Task: estimate the PBE result for the (001) surface of C49 HfSi2 (Cmcm) (9.1 Å film).
Answer: density of states within about 0.2 eV of the Fermi level 0.341 states/eV per atom